Computed values

At the r2SCAN level, KRb3Cl4F4 (space group Amm2) shows a volume of 24.1 Å^3/atom.
According to r2SCAN, Ti₂TaZn (space group P4/mmm) has a bulk resistivity × MFP, basal plane of 6.290 10⁻¹⁶ Ω m² and a ρλ along the c-axis of 21.09 10⁻¹⁶ Ω m².
At the r2SCAN level, MgSnO₃ (space group C2/m) shows a mass density of 5.379 g/cm³, an avg. NN distance rNN of 2.002 Å, a lattice parameter a of 11.42 Å, a cell length b of 3.177 Å, a c-axis length of 6.814 Å and a conventional unit cell angle β of 107.5 degrees.
At the PBEsol level, BaCdOSe (space group P63mc) (+1.5% biaxial strain in the (0001) plane) (remark: without LO-TO splitting) shows a highest-frequency Γ mode without LO–TO splitting of 495 cm-1.
According to PET-OMat-S+D3(BJ) (machine-learned potential), Na₂SrI₄ (space group C2/m) has a lowest optical-branch frequency at the BZ center (negative for an imaginary mode) of 29.46 cm-1.
According to HSE06+D3(BJ), Sc₂C (space group P-3m1) has a volume of 17.1 Å^3/atom.
At the MACE-MPA-0 (machine-learned potential) level, Hf₂Ti₂As (space group P-3m1) shows a volume of 19.7 Å^3/atom.
At the PET-OMat-S (machine-learned potential) level, Hf2CdC (space group R-3m) shows an elastic stiffness constant C44 of 50.17 GPa, a Poisson's ratio νH in the Hill approximation of 0.250, a longitudinal acoustic velocity (polycrystalline average) of 4.322 km/s, a S-wave velocity of the polycrystalline material of 2.496 km/s and a θD from the mean sound velocity of 316.8 K.
According to PBEsol, γ-Sr₂GeSe₄ (biaxially strained by -2.25% in the (001) plane) has a lowest optical-branch frequency at the BZ center (negative for an imaginary mode) of 38.77 cm-1, a mean high-frequency relative permittivity of 6.693 and a direction-averaged n(0) of 2.587.
At the r2SCAN level, NaAgAl₂S₄ (space group I-4) (biaxially strained by -2% in the (001) plane) shows an energy relative to the unstrained structure of 2.516 meV atom⁻¹ and a half-trace of the in-plane stress tensor (compression negative) of -0.930 GPa.
At the r2SCAN level, LaBiAl₂O₆ (space group R3) (biaxially strained by +2% in the (0001) plane) shows a calculated energy band gap of 3.82 eV.
According to SG4, Mo₂BGe (space group P6₃/mmc) has a volume of 13.3 Å^3/atom.
According to r2SCAN, Ca4HgO5 (space group I4/m) (on the lattice of Cd4HgO5) has a lowest optical-branch frequency at the BZ center (negative for an imaginary mode) of 102.9 cm-1.
At the r2SCAN level, Sc₂AuZnSi₂ (space group P-6m2) (remark: without LO-TO splitting) shows a highest-frequency Γ mode without LO–TO splitting of 360 cm-1.
At the HSE06 level, Hg₂PdCu₃ (space group P-3m1) shows an E_f of -0.07 eV per atom.
According to MACE-MPA-0 (machine-learned potential), LaYPdGa (space group Amm2) (remark: doubtful: it relaxed to a cell whose proportions differ from the given one's by over 8%; without LO-TO splitting) has a highest-frequency Γ mode without LO–TO splitting of 145 cm-1.
At the PBEsol level, LaAuOSe (space group P4/nmm) shows an E_f of -1.90 eV per atom.
At the HSE06+BSE level, chalcopyrite ZnSiN₂ (biaxially strained by +3% in the (110) plane) shows a n(589 nm) with excitonic effects of 2.339. Experiment gives ZnSiN2 (Pna21) a refractive index of 2.179 (film, at 676.4 nm, in the basal plane, TE min guided mode, assumed to be n_x).
At the HSE06 level, InB3As2Sb2 (space group P-4m2) (remark: without LO-TO splitting) shows a highest-frequency Γ mode without LO–TO splitting of 630 cm-1.
According to PBEsol, TiCo2Ge (space group Fm-3m) (on the lattice of TiCo2Si) (remark: without LO-TO splitting) has a highest-frequency Γ mode without LO–TO splitting of 281 cm-1.
At the r2SCAN level, CsRb₂ReO₄ (space group I-4) (ε_biax = +2.4% in the (001) plane, all other strains zero) shows a lowest optical-branch frequency at the BZ center (negative for an imaginary mode) of 51.23 cm-1, a mean high-frequency relative permittivity of 2.979, a direction-averaged n(0) of 1.726 and a birefringence (ne − no) of -0.044.
According to PET-OMAD-S (machine-learned potential), CdHg2SeTe2 (space group I-4m2) has a bulk modulus K of 43 GPa.
At the BEEF-vdW level, ZnSi (space group R-3m) (remark: doubtful) shows an average vF of 10.74 10⁵ m/s.
According to r2SCAN, ScNiCoIn (space group F-43m) (remark: without LO-TO splitting) has a highest-frequency Γ mode without LO–TO splitting of 256 cm-1.